First-principles data

Calculations on a W<sub>2</sub>Cr<sub>5</sub>(110) slab (No. 12) (slab thickness = 4.0 Å) with PBEsol (remark: doubtful) yield a vacuum work function of 4.5 eV.